First-principles data

Calculations on an In atom (neighbours O at 2.07, 2.12, 2.17, 2.20 and 2.22 Å; nearest metal Zn at 2.89 Å; 3.71 Å from the defect) at an O vacancy holding one H (charge 0; as H on metal; the missing O was bonded to 3 In; nearest metals In at 1.8 Å, In at 2.0 Å, In at 2.2 Å, Zn at 3.1 Å and Zn at 3.3 Å) in InGaZnO4 in a low-density amorphous state at 4.75 g/cm³ with LAK on r²SCAN geometries (remark: a learned potential made the glass; it may ionize in a larger cell; this form is never the stable one in HSE06) yield a s-projected atomic spin population (PAW sphere) of 0.001 electrons, a p-orbital spin population in the atom's PAW sphere of 0.000 electrons and a d-orbital spin population in the atom's PAW sphere of 0.000 electrons.